Crystal, Symmetry, Case, Theory, Remark, Result, expt.
vacancy-ordered double perovskite cesium hexachlorostannate(IV), -, -, r2SCAN meta-GGA, -, lattice parameter a 10.48 Å; ρ 3.445 g/cm^3; mean nearest-neighbour distance 2.733 Å; closest atom–atom distance 2.455 Å, a = 10.35 Å (K2PtCl6 type)
GeSi5C5Sn, "Cm, #8", "neutral silicon vacancy (site 4 of 5), simulation box of 36 atoms", DFT (PBEsol), -, mean radial displacement of the defect's first coordination shell (positive outward) 0.027 Å; maximum displacement of a host atom from its unrelaxed position 1.817 Å, -
SnZrGe2O8, "C222, #21", -, MACE-MPA-0 (machine-learned potential), -, bulk modulus B_0 152 GPa, -
ordered Ge0.5Si2.5N4, "Pm, #6", "neutral interstitial lithium atom, 28-atom supercell, referenced to the pure elements", PET-OMat-S (machine-learned potential), -, energy of formation -0.18 eV, -
(11-20) ordered Sc0.5In0.5N surface, "R-3m, #166", t_film = 6.5 Å, B3LYP, -, ionization energy 4.92 eV, -
(10-10) Zr2CN surface, "P-3m1, #164", t_film = 8.4 Å, DFT (PBE), -, work function 3.05 eV, -
Li2Si2O5, Ccc2, "neutral O vacancy (3-fold site), 36-atom cell, from the pure elements", SevenNet-0 (machine-learned potential), -, energy of formation 5.86 eV, -
SnNa4O3, "P1, #1", "neutral sodium vacancy (site 4 of 4), simulation box of 32 atoms", DFT (PBEsol), "doubtful: the moment doesn't fit the electron count, so bands are partly filled on this k-mesh", net spin magnetic moment per cell 0.738 Bohr magnetons; highest spin moment of any atom 0.060 Bohr magnetons, -
VAgCs2O4, "Cmc21, #36", -, DFT (PBEsol), -, electron band mass 0.59 m0, -
(100) PdPt surface, "C2/m, #12", t_film = 13.7 Å, EAM (force field), -, surface energy 1.88 J/m^2, -
Zn2Hg2S3Se, "P3m1, #156", -, optB88-vdW, -, calculated energy gap between occupied and unoccupied states 0.000 eV, -
(100) ScLaSi surface, "I4/mmm, #139", t_film = 4.3 Å, MACE-MPA-0 (machine-learned potential), -, surface energy 0.88 J/m^2, -